DFT results

Calculations on C40 NbSi2 [P6_222, No. 180] with r2SCAN (remark: not checked against measurements) yield a Sharvin conductance per unit area through the (0001) plane of 0.348 ×10¹⁵ S/m², a Sharvin conductance per unit area through the (10-10) plane of 0.353 ×10¹⁵ S/m², a Sharvin conductance per unit area through the (11-20) plane of 0.364 ×10¹⁵ S/m², a Sharvin conductance per unit area through the (10-11) plane of 0.379 ×10¹⁵ S/m² and an orientation-averaged ballistic conductance per unit area of 0.372 ×10¹⁵ S/m².
Calculations on Sr2Au6Zn3 [R-3c, No. 167] (r2SCAN lattice parameters and atomic positions) with PBEsol yield a Sharvin conductance per unit area through the (0001) plane of 0.450 ×10¹⁵ S/m², a Sharvin conductance per unit area through the (10-10) plane of 0.425 ×10¹⁵ S/m², a Sharvin conductance per unit area through the (11-20) plane of 0.421 ×10¹⁵ S/m² and a Sharvin conductance per unit area through the (10-11) plane of 0.429 ×10¹⁵ S/m².
With LAK, we obtain for ZrAuGa [P-6m2] (r2SCAN structure) a Sharvin conductance per unit area through the (0001) plane of 0.176 ×10¹⁵ S/m², a Sharvin conductance per unit area through the (10-10) plane of 0.161 ×10¹⁵ S/m², a Sharvin conductance per unit area through the (11-20) plane of 0.163 ×10¹⁵ S/m² and a Sharvin conductance per unit area through the (10-11) plane of 0.173 ×10¹⁵ S/m².
Calculations on Lu4Ni13C4 [Cmmm, No. 65] (r2SCAN-optimized geometry with lattice parameters c < a < b) with HSE06 yield a Sharvin conductance per unit area through the (111) plane of 0.252 ×10¹⁵ S/m².
Calculations on LuAu3 [Pmmn, No. 59] (r2SCAN-relaxed structure, a < c < b) with LAK yield a Sharvin conductance per unit area through the (001) plane of 0.416 ×10¹⁵ S/m², a Sharvin conductance per unit area through the (100) plane of 0.520 ×10¹⁵ S/m², a Sharvin conductance per unit area through the (010) plane of 0.554 ×10¹⁵ S/m², a Sharvin conductance per unit area through the (110) plane of 0.527 ×10¹⁵ S/m², a Sharvin conductance per unit area through the (101) plane of 0.492 ×10¹⁵ S/m² and a Sharvin conductance per unit area through the (011) plane of 0.508 ×10¹⁵ S/m².
Calculations on LuPt2B [P6_222, No. 180] (r2SCAN lattice parameters and atomic positions) with r2SCAN + spin-orbit coupling yield a Sharvin conductance per unit area through the (0001) plane of 0.0936 ×10¹⁵ S/m², a Sharvin conductance per unit area through the (10-10) plane of 0.0885 ×10¹⁵ S/m², a Sharvin conductance per unit area through the (11-20) plane of 0.0879 ×10¹⁵ S/m² and a Sharvin conductance per unit area through the (10-11) plane of 0.0935 ×10¹⁵ S/m².
With PBEsol, we obtain for CaNiIn2 [Cmcm] (r2SCAN structure, axes a < c < b) a Sharvin conductance per unit area through the (001) plane of 0.604 ×10¹⁵ S/m², a Sharvin conductance per unit area through the (100) plane of 0.525 ×10¹⁵ S/m², a Sharvin conductance per unit area through the (010) plane of 0.389 ×10¹⁵ S/m², a Sharvin conductance per unit area through the (110) plane of 0.516 ×10¹⁵ S/m², a Sharvin conductance per unit area through the (101) plane of 0.546 ×10¹⁵ S/m² and a Sharvin conductance per unit area through the (011) plane of 0.566 ×10¹⁵ S/m².
Calculations on ScPtZn [Cmcm, No. 63] (r2SCAN-relaxed structure, a < c < b) with r2SCAN + spin-orbit coupling yield a Sharvin conductance per unit area through the (001) plane of 0.525 ×10¹⁵ S/m², a Sharvin conductance per unit area through the (100) plane of 0.586 ×10¹⁵ S/m², a Sharvin conductance per unit area through the (010) plane of 0.409 ×10¹⁵ S/m², a Sharvin conductance per unit area through the (110) plane of 0.569 ×10¹⁵ S/m², a Sharvin conductance per unit area through the (101) plane of 0.555 ×10¹⁵ S/m² and a Sharvin conductance per unit area through the (011) plane of 0.489 ×10¹⁵ S/m².
Calculations on WC-type MoP with HSE06 (remark: not checked against measurements) yield a Sharvin conductance per unit area through the (0001) plane of 0.704 ×10¹⁵ S/m², a Sharvin conductance per unit area through the (10-10) plane of 0.580 ×10¹⁵ S/m², a Sharvin conductance per unit area through the (11-20) plane of 0.584 ×10¹⁵ S/m², a Sharvin conductance per unit area through the (10-11) plane of 0.657 ×10¹⁵ S/m² and an orientation-averaged ballistic conductance per unit area of 0.635 ×10¹⁵ S/m².
With r2SCAN, we obtain for CaGe2 [P63mc] (r2SCAN structure) a Sharvin conductance per unit area through the (0001) plane of 0.0556 ×10¹⁵ S/m², a Sharvin conductance per unit area through the (10-10) plane of 0.0692 ×10¹⁵ S/m², a Sharvin conductance per unit area through the (11-20) plane of 0.0698 ×10¹⁵ S/m² and a Sharvin conductance per unit area through the (10-11) plane of 0.0691 ×10¹⁵ S/m².
With r2SCAN + spin-orbit coupling, we obtain for Lu2Ni2In [Cmmm, No. 65] (r2SCAN-optimized geometry with lattice parameters c < a < b) a Sharvin conductance per unit area through the (001) plane of 0.542 ×10¹⁵ S/m², a Sharvin conductance per unit area through the (100) plane of 0.623 ×10¹⁵ S/m², a Sharvin conductance per unit area through the (010) plane of 0.308 ×10¹⁵ S/m², a Sharvin conductance per unit area through the (110) plane of 0.615 ×10¹⁵ S/m², a Sharvin conductance per unit area through the (101) plane of 0.675 ×10¹⁵ S/m² and a Sharvin conductance per unit area through the (011) plane of 0.547 ×10¹⁵ S/m².
Calculations on Y5Si3H [P6_3/mcm, No. 193] (r2SCAN lattice parameters and atomic positions) with PBEsol (remark: a lower, magnetic state may exist) yield a Sharvin conductance per unit area through the (0001) plane of 0.314 ×10¹⁵ S/m², a Sharvin conductance per unit area through the (10-10) plane of 0.213 ×10¹⁵ S/m², a Sharvin conductance per unit area through the (11-20) plane of 0.215 ×10¹⁵ S/m² and a Sharvin conductance per unit area through the (10-11) plane of 0.282 ×10¹⁵ S/m².
Calculations on Mo2Ni6P3 [Pmmn, No. 59] (r2SCAN-relaxed structure, a < c < b) with PBEsol yield a Sharvin conductance per unit area through the (111) plane of 0.388 ×10¹⁵ S/m².
Calculations on W5Si3 [I4/mcm] (r2SCAN structure) with LAK yield a Sharvin conductance per unit area through the (001) plane of 0.424 ×10¹⁵ S/m², a Sharvin conductance per unit area through the (100) plane of 0.488 ×10¹⁵ S/m², a Sharvin conductance per unit area through the (110) plane of 0.467 ×10¹⁵ S/m², a Sharvin conductance per unit area through the (101) plane of 0.453 ×10¹⁵ S/m² and a Sharvin conductance per unit area through the (111) plane of 0.462 ×10¹⁵ S/m².
Calculations on BaTl2 [P6_3/mmc, No. 194] (r2SCAN lattice parameters and atomic positions) with LAK yield a Sharvin conductance per unit area through the (0001) plane of 0.0456 ×10¹⁵ S/m², a Sharvin conductance per unit area through the (10-10) plane of 0.0697 ×10¹⁵ S/m², a Sharvin conductance per unit area through the (11-20) plane of 0.0699 ×10¹⁵ S/m² and a Sharvin conductance per unit area through the (10-11) plane of 0.0654 ×10¹⁵ S/m².
With LAK, we obtain for BaGe3 [P6_3/mmc, No. 194] (r2SCAN lattice parameters and atomic positions) a Sharvin conductance per unit area through the (0001) plane of 0.666 ×10¹⁵ S/m², a Sharvin conductance per unit area through the (10-10) plane of 0.181 ×10¹⁵ S/m², a Sharvin conductance per unit area through the (11-20) plane of 0.187 ×10¹⁵ S/m² and a Sharvin conductance per unit area through the (10-11) plane of 0.552 ×10¹⁵ S/m².
With r2SCAN + spin-orbit coupling, we obtain for AgTe3 [Im-3m, No. 229] (r2SCAN lattice parameters and atomic positions) (remark: without dispersion, so weakly bound layers or chains may lie too far apart; the lattice has imaginary phonons at 295 K in one or more functionals) a Sharvin conductance per unit area through the (001) plane of 0.411 ×10¹⁵ S/m², a Sharvin conductance per unit area through the (110) plane of 0.502 ×10¹⁵ S/m² and a Sharvin conductance per unit area through the (111) plane of 0.555 ×10¹⁵ S/m².
With HSE06, we obtain for Pd5CdAs [P4/mmm, No. 123] (r2SCAN lattice parameters and atomic positions) a Sharvin conductance per unit area through the (001) plane of 0.496 ×10¹⁵ S/m², a Sharvin conductance per unit area through the (100) plane of 0.417 ×10¹⁵ S/m², a Sharvin conductance per unit area through the (110) plane of 0.459 ×10¹⁵ S/m², a Sharvin conductance per unit area through the (101) plane of 0.468 ×10¹⁵ S/m² and a Sharvin conductance per unit area through the (111) plane of 0.476 ×10¹⁵ S/m².
With r2SCAN + spin-orbit coupling, we obtain for SrNiSi3 [I4mm] (r2SCAN structure) a Sharvin conductance per unit area through the (001) plane of 0.347 ×10¹⁵ S/m², a Sharvin conductance per unit area through the (100) plane of 0.526 ×10¹⁵ S/m², a Sharvin conductance per unit area through the (110) plane of 0.536 ×10¹⁵ S/m², a Sharvin conductance per unit area through the (101) plane of 0.512 ×10¹⁵ S/m² and a Sharvin conductance per unit area through the (111) plane of 0.528 ×10¹⁵ S/m².
Calculations on CaPd3O4 [Pm-3n, No. 223] (r2SCAN lattice parameters and atomic positions) with LAK (remark: it has a gap, or nearly one, in some functional, so may be no metal) yield a Sharvin conductance per unit area through the (001) plane of 0.0547 ×10¹⁵ S/m², a Sharvin conductance per unit area through the (110) plane of 0.0566 ×10¹⁵ S/m² and a Sharvin conductance per unit area through the (111) plane of 0.0567 ×10¹⁵ S/m².
Calculations on La3Pt4Zn4 [Immm, No. 71] (r²SCAN geometry, a < b < c setting) with PBEsol yield a Sharvin conductance per unit area through the (001) plane of 0.302 ×10¹⁵ S/m², a Sharvin conductance per unit area through the (100) plane of 0.482 ×10¹⁵ S/m², a Sharvin conductance per unit area through the (010) plane of 0.403 ×10¹⁵ S/m², a Sharvin conductance per unit area through the (110) plane of 0.478 ×10¹⁵ S/m², a Sharvin conductance per unit area through the (101) plane of 0.474 ×10¹⁵ S/m² and a Sharvin conductance per unit area through the (011) plane of 0.381 ×10¹⁵ S/m².
Calculations on rutile IrO2 (r2SCAN lattice parameters and atomic positions) with HSE06 yield a Sharvin conductance per unit area through the (001) plane of 0.484 ×10¹⁵ S/m², a Sharvin conductance per unit area through the (100) plane of 0.687 ×10¹⁵ S/m², a Sharvin conductance per unit area through the (110) plane of 0.653 ×10¹⁵ S/m², a Sharvin conductance per unit area through the (101) plane of 0.555 ×10¹⁵ S/m² and a Sharvin conductance per unit area through the (111) plane of 0.594 ×10¹⁵ S/m².
With LAK, we obtain for petříčekite (CuSe2) (r2SCAN-optimized geometry with lattice parameters c < a < b) a Sharvin conductance per unit area through the (001) plane of 0.517 ×10¹⁵ S/m², a Sharvin conductance per unit area through the (100) plane of 0.613 ×10¹⁵ S/m², a Sharvin conductance per unit area through the (010) plane of 0.453 ×10¹⁵ S/m², a Sharvin conductance per unit area through the (110) plane of 0.587 ×10¹⁵ S/m², a Sharvin conductance per unit area through the (101) plane of 0.550 ×10¹⁵ S/m² and a Sharvin conductance per unit area through the (011) plane of 0.525 ×10¹⁵ S/m².
With r2SCAN + spin-orbit coupling, we obtain for BaIrGe3 [I4mm, No. 107] (r2SCAN lattice parameters and atomic positions) a Sharvin conductance per unit area through the (001) plane of 0.414 ×10¹⁵ S/m², a Sharvin conductance per unit area through the (100) plane of 0.309 ×10¹⁵ S/m², a Sharvin conductance per unit area through the (110) plane of 0.300 ×10¹⁵ S/m², a Sharvin conductance per unit area through the (101) plane of 0.345 ×10¹⁵ S/m² and a Sharvin conductance per unit area through the (111) plane of 0.321 ×10¹⁵ S/m².